Within PBEsol, KBiHf2O6 in Pmm2 ([100] axis strained uniaxially by +1.5%) is found to have a calculated direct band gap of 3.303 eV.
A freestanding sheet of Ge2NCl (-1% equibiaxial in-plane strain) was studied in HSE06@PBE, where its calculated direct band gap equals 1.839 eV.